[HSE06 hybrid DFT] rhombohedral LuFrSe2 (11-20) [R-3m, rhombohedral], film thickness 4.1 Å: surface energy = 0.25 J/m2
[PET-OMat-S (machine-learned potential)] orthorhombic MoW2Nb2Ta (100) [Cmmm, orthorhombic], film thickness 9.6 Å: surface energy = 3.06 J/m2
[PET-OMAD-S (machine-learned potential)] tetragonal Rh3Ti2 (001) [I4/mmm, tetragonal], film thickness 22.4 Å: surface energy = 1.69 J/m2
[DFT (PBEsol)] rhombohedral AuBa2P (11-20) [R3m, rhombohedral], film thickness 11.4 Å: surface energy = 0.40 J/m2
[r2SCAN+rVV10] tetragonal Co4LaB4 (001) [P42/n, tetragonal], film thickness 3.8 Å: surface energy = 2.88 J/m2
[DFT (PBEsol)] monoclinic MoWTa3 (001) [C2/m, monoclinic], film thickness 11.1 Å: surface energy = 3.58 J/m2
[HSE06 hybrid DFT] hexagonal AlRbPH (11-20) [P63mc, hexagonal], film thickness 4.0 Å: surface energy = 0.40 J/m2
[r2SCAN meta-GGA] HfAsP [P4/nmm], (100) surface, 7.2 Å film: surface energy = 1.48 J/m2
[DFT (PBEsol)] hexagonal Al3Rh (0001) [P63/mmc, hexagonal], film thickness 11.6 Å: surface energy = 1.59 J/m2
[r2SCAN meta-GGA] cubic PdPtZrSc (110) [F-43m, cubic], film thickness 9.3 Å: surface energy = 1.31 J/m2
[r2SCAN meta-GGA] monoclinic ordered PbS0.25Te0.75 (100) [C2/m, monoclinic], film thickness 21.8 Å: surface energy = 0.40 J/m2
[r2SCAN+SOC] tetragonal Pd2Ca2Sr (100) [P4/mbm, tetragonal], film thickness 7.9 Å: surface energy = 0.55 J/m2
[SCAN] trigonal SnSrTeO6 (11-20) [P312, trigonal], film thickness 10.7 Å (remark: doubtful: it includes the strain energy of another functional's geometry): surface energy = 1.38 J/m2
[HSE06 hybrid DFT] monoclinic Sc4Te4Se (110) [C2/m, monoclinic], film thickness 11.3 Å (remark: doubtful: it includes the strain energy of another functional's geometry): surface energy = 0.93 J/m2
[DFT (PBEsol)] Ni6In2N [Fm-3m], (111) surface, 13.0 Å film: surface energy = 1.42 J/m2
[DFT (PBEsol)] Ti5MoCu2 [I4/mmm], (100) surface, 4.4 Å film: surface energy = 2.04 J/m2
[WC] cubic AlCo2Si (110) [Fm-3m, cubic], film thickness 7.9 Å (remark: doubtful: it includes the strain energy of another functional's geometry): surface energy = 1.73 J/m2
[r2SCAN meta-GGA] tetragonal NiCoLaAs2 (100) [I-4m2, tetragonal], film thickness 8.1 Å (remark: doubtful: it includes the strain energy of another functional's geometry): surface energy = 1.08 J/m2
[N12] hexagonal Co3La3Sb (0001) [P63/m, hexagonal], film thickness 10.6 Å (remark: doubtful: it includes the strain energy of another functional's geometry): surface energy = 0.98 J/m2
[mBEEF] tetragonal SnSe (110) [I4/m, tetragonal], film thickness 12.1 Å (remark: doubtful: it includes the strain energy of another functional's geometry): surface energy = 0.06 J/m2
[MACE-MPA-0 (machine-learned potential)] monoclinic Au4BaAs2 (010) [C2/m, monoclinic], film thickness 13.2 Å: surface energy = 0.55 J/m2
[DFT (PBEsol)] orthorhombic BiLaTe (100) [Pnma, orthorhombic], film thickness 16.0 Å: surface energy = 1.00 J/m2
[HSE06 hybrid DFT] orthorhombic BiInMg2 (100) [Pmmn, orthorhombic], film thickness 13.3 Å (remark: doubtful: it includes the strain energy of another functional's geometry): surface energy = 0.31 J/m2
[PET-MAD-S 1.6 (machine-learned potential)] orthorhombic IrLaCa2 (010) [Pnma, orthorhombic], film thickness 9.6 Å: surface energy = 0.59 J/m2